Computed values

Task: estimate the harmonic transition-state theory on optB88-vdW//rev-vdW-DF2 result for decomposition of adsorbed IrH(PF3)4 to adsorbed IrH(PF3)3 and adsorbed PF3 on Ir(111) with 5.0 preadsorbed P atoms per nm² (slab area 1.61 × 10⁻¹⁴ cm² per cell) (remark: the same calculation in rev-vdW-DF2 missed its lab check on clean surfaces' barriers; the surface itself rearranges; the layer rearranges into a higher form than its reference, and a lower one may exist).
Answer: common logarithm of the rate constant of the back reaction in s⁻¹ per site, at 300 °C and unit coverages -4.8

Task: estimate the r2SCAN+rVV10 result for the Pt(001)/P4mm-BaTiO3(001)/Pt(001) junction in short circuit (17 cation planes thick, ending in BaO, fcc Pt strained to fit the film, abrupt single-domain model, with La in place of all the outermost cations at its top interface, polarized away from the top interface, reached by spontaneous reversal from the opposite polarity, at the interface that the polarization points away from) (remark: not checked against measurements).
Answer: interlayer spacing between the last cation layer of the film and the first electrode layer 2.70 Å, out-of-plane buckling of the electrode's atomic layer adjacent to the film 0.00 Å, Bader charge summed over the near half of the electrode, per interface area -2.49 e/nm², mean Bader charge q_Bader of the film's outermost O -1.27 e and maximum height of the film's O atoms above its outermost cation plane 0.04 Å

Q: What does DFT-r2SCAN give for an O atom (bonded to 1 Ga and 3 Zn; 3.53 Å from the defect) at an O vacancy (charge 0; the missing O was bonded to 1 Ga and 2 Zn; nearest metals Ga at 1.5 Å, Zn at 1.5 Å, Zn at 2.1 Å, Ga at 3.2 Å and Zn at 3.4 Å) in a-GaZnO (Ga:Zn = 1:2) (remark: not checked against measurements; a learned potential made the glass; with the core hole its sign may differ)?
A: The O 1s binding energy shift in the initial-state approximation, relative to the O mean in the pristine film is 0.58 eV and the initial-state O 1s core-level binding energy shift relative to the same atom in the defect-free structure is 0.10 eV.

Task: estimate the PBE0-D3(BJ)/SMD//B3LYP-D4 result for the H3PO4-facilitated reaction of water with SiH2(OH)-SiH3 (a silicon cluster model) that breaks the Si–Si bond in aqueous solution (extra explicit H2O: 3, etchant: 1 mol/L, pathway: direct, no adduct) (remark: this method missed its lab check).
Answer: maximum Gibbs energy rise from the reactants or any minimum to a later transition state at 25 °C 110.4 kJ/mol and log10 of the Eyring rate constant per bond (s⁻¹) at 25 °C and 1 M etchant -6.6

Q: What does LAK ΔSCF on r2SCAN geometries give for an In atom (neighbours O at 2.05, 2.06, 2.15, 2.15 and 2.24 Å; nearest metal In at 3.20 Å; 2.44 Å from the defect) at an O vacancy (charge +2; the missing O was bonded to 2 In and 2 Zn; nearest metals Zn at 2.3 Å, In at 2.4 Å, In at 2.4 Å, Zn at 2.7 Å and In at 3.8 Å) in a-InZnO (In:Zn = 5:1) (remark: not checked against measurements; a learned potential made the glass; without the cell's charged background, about 0.2 eV higher per unit of positive charge)?
A: The In 3d core-level binding energy shift relative to the In average in the defect-free film is 0.40 eV.

Task: estimate the PBEsol ΔSCF on HSE06 geometries result for an O atom (bonded to 1 Zn at 1.95 Å, 1 Ga at 1.97 Å and 1 In at 2.21 Å; 2.9 Å from the defect's centre; 5.4 Å into the amorphous InGaZnO4 from the interface) at interstitial O (charge -2; 6.4 Å into the amorphous InGaZnO4 from the interface) in a stack of non-crystalline Al2O3 layer over a non-crystalline InGaZnO4 underlayer (remark: atoms' shifts narrowly missed their lab check; one small model of the interface; includes a wider rearrangement of the stack).
Answer: ΔBE (O 1s, same atom, with defect minus without) -0.76 eV, initial-state component of the O 1s CLS vs. the same atom in the defect-free cell -0.70 eV and final-state relaxation contribution to the O 1s BE shift vs. the same atom with no defect -0.06 eV

Q: What does HISS give for Zn replacing Si near the interface of an amorphous SiO2 layer on amorphous InGaZnO4 (2.1 Å from interface 2 in a-SiO2, coordinated by 4 O) (remark: one site in one model; shallow levels aren't counted; includes a wider rearrangement of the stack)?
A: The equilibrium charge state for EF = E_VBM of a-InGaZnO4 is 0.00 e and the stable charge state at the CBM of amorphous InGaZnO4 is -2 e.

Q: What does LAK on r2SCAN geometries give for a Zn atom (bonded to 4 O; 3.55 Å from the defect) at interstitial H (charge -1; as H on metal; nearest metals Zn at 1.6 Å, Zn at 2.4 Å, In at 2.7 Å, In at 3.3 Å and In at 3.4 Å) in a-InZnO (In:Zn = 2:1) (remark: such values missed their lab check; a learned potential made the glass; usually not the lowest form at this charge; the sign means little, as η is near 1)?
A: The C_Q(⁶⁷Zn) is 20.5 MHz.

Task: estimate the harmonic transition-state theory on r2SCAN+rVV10//rev-vdW-DF2 result for the reaction Rh(EtCp)(CO)2* → Rh(CO)2* + (EtCp)* on Rh(111) precovered with 7.6 CO per nm² (slab area 1.57 × 10⁻¹⁴ cm² per cell) (remark: the same calculation in rev-vdW-DF2 missed its lab check on clean surfaces' barriers; the energy of spin polarization is rev-vdW-DF2's; only an estimate, as no saddle converged; the slab's lower magnetic state isn't used; may be too fast, as any rise to the separated fragments isn't counted).
Answer: lg(k_fwd/s⁻¹) at 200 °C -18.8, lg(k_fwd/s⁻¹) at 300 °C -12.9 and lg(k_fwd/s⁻¹) at 400 °C -8.7

Task: estimate the rev-vdW-DF2 on r2SCAN+rVV10 geometries result for one antimony atom on an unsupported 1T-ZrS2 monolayer with two sulfur vacancies, one on each side, at the closest possible distance (remark: the same calculation in r2SCAN+rVV10 missed its lab check; may not be converged; the empty opening is metastable).
Answer: energy of the penetration transition state referenced to the adatom on the pristine sheet -1.47 eV

Task: estimate the ωB97X-D3(BJ) result for gaseous Co(CO)2(NO)(SMe2) (name: dicarbonyl(dimethyl sulfide)(nitrosyl)cobalt).
Answer: cobalt–carbon distance (centre to ligand) 1.836 Å, cobalt–nitrogen distance 1.704 Å, cobalt–sulfur distance 2.307 Å, carbon–cobalt–carbon angle 103 degrees, angle C-Co-N 120 degrees and angle C-Co-S 101 degrees

Q: What does r2SCAN molecular dynamics give for a struck Al lattice atom in AlF3 (α-AlF3, 6 F neighbours, 176-atom supercell at 0 K, PKA direction [-0.73 1 -0.27 0.68], 43° from the closest bond direction, impact parameter 0.8 Å with the F atom 3.6 Å ahead)?
A: The maximum PKA displacement at a recoil energy of 11.9 eV is 1.35 Å, the maximum PKA displacement at a recoil energy of 14.3 eV is 1.76 Å, the maximum PKA displacement at a recoil energy of 17.2 eV is 2.03 Å, the maximum PKA displacement at a recoil energy of 20.6 eV is 2.33 Å, the maximum PKA displacement at a recoil energy of 24.8 eV is 3.22 Å and the maximum PKA displacement at a recoil energy of 27.1 eV is 3.46 Å.